Calculated properties

Si vacancy near the interface of nitrided SiO2 on Si0.75Ge0.25(110) strained to Si, d_int = 2.7 Å in Si0.75Ge0.25 (interface #1), 1NN shell: 2 Ge, 2 Si; hybrid DFT (HSE06) (remark: one site in one model; a nearby site is lower; a lower state of another sort isn't counted; the defect moves or rebonds away from this site; includes a wider rearrangement of the stack; its rebonding leaves an atom further out short of a bond; not converged with the cell's size; this method missed its lab check); transition level above valence band of Si0.75Ge0.25 (+1/0) 0.10 eV; transition level below conduction band of Si0.75Ge0.25 (+1/0) 0.80 eV; transition level above valence band of amorphous SiO2 (+1/0) 3.87 eV; transition level below conduction band of amorphous SiO2 (+1/0) 3.61 eV